ThB2O5 (space group C2/c), at 300 K by DFT-r2SCAN -> frequency below which heat is carried in 100 nm grains (90%) 241 cm-1
Mn₃Rh₄Si (space group I4/mmm) by r2SCAN+SOC -> orbital moments (spins along c, Rh) 0.002 μB, orbital moments (spins along a, Rh) 0.005 μB
Y4PtBi (space group P21/m) by DFT-r2SCAN -> volume 28.4 Å³/atom
NaP₁₅ (space group P1̄) by HSE06+SOC -> undoped conductivity over relaxation time (best conducting, 900 K) 6.2e-05 ×10¹⁸ per Ω m s, undoped conductivity over relaxation time (second, 900 K) 2.8e-05 ×10¹⁸ per Ω m s, undoped conductivity over relaxation time (third, 900 K) 1.8e-05 ×10¹⁸ per Ω m s
a-Sc₀.₇Sr₀.₃O₁.₃₅ on top of GaN by r2SCAN with hybrid band edges (remark: a learned potential made the glass; this method failed a lab check: barrier for electrons) -> electron barrier 1.862 eV
a-Al₀.₉Mg₀.₁O₁.₄₅ on top of InP by DFT-r2SCAN (remark: a learned potential made the glass; this method failed its lab check) -> insulator density 3.007 g/cm³, insulator's optical permittivity 2.719
FeNi2Pd9 (space group P4/mmm) by DFT-r2SCAN -> formation energy -0.04 eV/atom
LaMnRuSi₂ (space group I4̄m2) by r2SCAN+SOC -> orbital moments (spins along c, La) 0.006 μB, orbital moments (spins along c, Mn) 0.022 μB, orbital moments (spins along c, Ru) 0.032 μB, orbital moments (spins along a, Mn) 0.025 μB, orbital moments (spins along a, Ru) 0.011 μB
Al₂Cu₂S₃Te (space group C2) by DFT-r2SCAN (remark: signs depend on the cell's orientation) -> Pockels coefficient (r32) 0.25 pm/V, Pockels coefficient (r12) 0.11 pm/V
ILi (space group Fm3̄m) by vdW-DF2 -> TO phonon at Γ 65.7 cm⁻¹; vs experimental value: zone-centre TO phonon 144 cm⁻¹ (NaCl structure)
AuBa₂In (space group P4/mmm) by DFT-r2SCAN -> field gradient's asymmetry (Ba) 0.27, field gradient Vzz (Au) 7.83 ×10²¹ V/m², field gradient's asymmetry (Au) 0.00
Mg₃PtSn (space group C2/m) by DFT-r2SCAN -> field gradient Vzz (Pt) 9.62 ×10²¹ V/m², field gradient's asymmetry (Pt) 0.29
CeSb (space group P4/mmm) by r2SCAN+rVV10 -> resistivity times mean free path along worst axis 40.3 ×10⁻¹⁶ Ω m²
SrZr4(PO4)6 (space group R-3), at 300 K by DFT-r2SCAN -> frequency below which heat is carried (50%) 76 cm-1, frequency below which heat is carried (90%) 269 cm-1
Ba₂LaNbO₆ (space group C2/m), O vacancy, Wyckoff position 4i (0.27, 0, 0.2) by DD-RSH-CAM (remark: further charges may be stable) -> transition level below conduction band (+1/0) 0.73 eV
MnS₄SiTl₂ (space group P1̄) by r2SCAN+rVV10 shifted to the HSE06 gap -> onset of direct absorption at 1 per μm 2.99 eV, calculated onset above band gap 0.11 eV, onset of direct absorption at 10 per μm 3.35 eV, direct absorption at 589 nm 0.00 per μm, efficiency of an ideal solar cell 0.5 μm thick by direct absorption 4.8 %
Rb2Fe2Br7 (space group P1) by r2SCAN+U+rVV10 -> electron mass (at 3° from [101]) 37 m_e
AgFeO₄ (space group P1̄) by r2SCAN+U -> nearest neighbours (O–O) 1.26 Å, nearest neighbours (Fe–O) 1.81 Å, nearest neighbours (Ag–O) 2.06 Å
CaMn5O7 (space group P21/m) by r2SCAN+U -> gap slope with pressure -35.9 meV/GPa, calculated gap slope with log volume 4.52 eV, calculated least direct gap slope with log volume 4.52 eV, log moment slope with log volume 0.11, hydrostatic bulk modulus 126 GPa
HfO₈W₂ (space group P2₁3), vanadium substitutional on Hf, growth conditions most conducive to defect formation by r2SCAN with HSE06 band edges -> formation energy with Fermi level at valence band top (charge +1) -1.48 eV, formation energy with Fermi level at valence band top (charge 0) 0.90 eV, formation energy with Fermi level at valence band top (charge -1) 4.14 eV, formation energy with Fermi level at valence band top (charge -2) 8.79 eV
PdTe2 on AlGaN2(10-10) by r2SCAN with HSE06 band edges (remark: this method failed its lab check) -> electron barrier 2.07 eV, hole barrier 2.11 eV
Al₄GaP₅ (space group Imm2), Al vacancy, 4d site at (0, 0.4, 0) by r2SCAN with HSE06 band edges (remark: further charges may be stable) -> transition level below conduction band (-2/-3) 0.42 eV
hexagonal GaTe (space group P63/mmc), holes by r2SCAN+SOC (remark: The undoped crystal's own electrons and holes change the coefficient by 10 μV/K or more up to 10¹⁸ per cm³ at 600 K and up to 10¹⁹ at 900 K, and the second set's often at heavier doping and lower temperature too. Those values hang on the gap, and on giving electrons and holes the same relaxation time. r2SCAN usually makes a gap too narrow. HSE06 gives these bands a gap of 0.78 eV) -> Seebeck coefficient at 900 K (doping 1e+18 per cm³) 9 μV/K
Cl₆LiMo (space group P1) by r2SCAN+U+rVV10 -> formation energy -1.19 eV/atom